{"formula": "FePd9Sn2", "sg": "P4/mmm", "case": "neutral O interstitial, 24-atom cell", "xc": "r²SCAN", "mean density of states in a window of roughly ±0.4 eV centred on E_F [states/eV per atom]": 0.487, "near-E_F spin polarization [%]": -19.98, "total magnetic moment per cell [Bohr magnetons]": 9.15, "maximum site-projected spin moment [Bohr magnetons]": 3.545}
{"formula": "hexagonal Au₆InSb", "sg": "P6̄m2", "xc": "r²SCAN", "remark": "doubtful: it relaxed to a cell whose proportions differ from the given one's by over 8%", "mean density of states in a window of roughly ±0.4 eV centred on E_F [states/eV per atom]": 0.284, "elastic stiffness c11 [GPa]": 78.25, "elastic stiffness c12 [GPa]": 115.7, "elastic stiffness c13 [GPa]": 120.8, "elastic stiffness c33 [GPa]": 173.6, "elastic stiffness c44 [GPa]": 30.74}
{"formula": "cubic ZrNi₄Ga", "sg": "F4̄3m", "case": "Pb_Ga, 1/4 substitution", "xc": "HSE", "mean density of states in a window of roughly ±0.4 eV centred on E_F [states/eV per atom]": 0.595}
{"formula": "orthorhombic Mn₇As₃P", "sg": "Amm2", "xc": "r²SCAN", "mean density of states in a window of roughly ±0.4 eV centred on E_F [states/eV per atom]": 0.526, "near-E_F spin polarization [%]": -11.12, "maximum site-projected spin moment [Bohr magnetons]": 4.050, "ΔE_mix vs. P6̄m2 Mn₇P₄ and P6̄m2 Mn₇As₄ [meV per atom]": 23.65}
{"formula": "rhombohedral Hf₃VFe₈", "sg": "R3m", "xc": "GGA-PBEsol", "remark": "doubtful", "mean density of states in a window of roughly ±0.4 eV centred on E_F [states/eV per atom]": 1.094, "near-E_F spin polarization [%]": -16.32, "maximum site-projected spin moment [Bohr magnetons]": 1.730}
{"formula": "Mn2PtNi9", "sg": "Cmmm", "case": "neutral C interstitial, 24-atom cell", "xc": "HSE12", "mean density of states in a window of roughly ±0.4 eV centred on E_F [states/eV per atom]": 0.188, "near-E_F spin polarization [%]": -11.23, "total magnetic moment per cell [Bohr magnetons]": 31.05, "maximum site-projected spin moment [Bohr magnetons]": 4.033}
{"formula": "Y8PtSe3S4", "sg": "R-3m", "case": "neutral Se-on-S antisite (site 1 of 2), 64-atom cell", "xc": "r²SCAN+SOC", "mean density of states in a window of roughly ±0.4 eV centred on E_F [states/eV per atom]": 0.436}
{"formula": "tetragonal Ni₃Cu", "sg": "I4/mmm", "xc": "r²SCAN+rVV10", "mean density of states in a window of roughly ±0.4 eV centred on E_F [states/eV per atom]": 1.056, "near-E_F spin polarization [%]": -68.34, "maximum site-projected spin moment [Bohr magnetons]": 0.628}
{"formula": "alpha-YC₂", "case": "Ge_C, 1/16 substitution", "xc": "r²SCAN+SOC", "mean density of states in a window of roughly ±0.4 eV centred on E_F [states/eV per atom]": 0.258}
{"formula": "tetragonal Y₂Mn₂ReNiSi₄", "sg": "I4̄", "xc": "vdW-DF2", "mean density of states in a window of roughly ±0.4 eV centred on E_F [states/eV per atom]": 0.674, "near-E_F spin polarization [%]": -7.71, "maximum site-projected spin moment [Bohr magnetons]": 2.329}
{"formula": "Ti3C2Si", "sg": "P63/mmc", "case": "Pd substituting for Si, 1 in 8", "xc": "r²SCAN", "mean density of states in a window of roughly ±0.4 eV centred on E_F [states/eV per atom]": 0.333}
{"formula": "orthorhombic MgScZr₂", "sg": "Pmm2", "case": "Mg_Zr⁰ (next to 4 Mg, 2 Sc and 6 Zr), supercell of 32 atoms", "xc": "HSE", "mean density of states in a window of roughly ±0.4 eV centred on E_F [states/eV per atom]": 0.788}